Simulation summary

formula	symmetry	case	theory	average nearest-neighbour interatomic distance [angstrom]	minimum distance from Y to its nearest neighbors [angstrom]	largest Y–ligand distance in the first coordination shell [angstrom]
YSH	P63/mmc	+2% biaxial strain in the (11-20) plane, other dimensions held	HSE06 hybrid DFT	2.412	2.180	2.205
InN4ScY2	P4/mmm	-1.5% biaxial strain in the (001) plane, other dimensions held	r2SCAN meta-GGA	2.348	2.348	2.373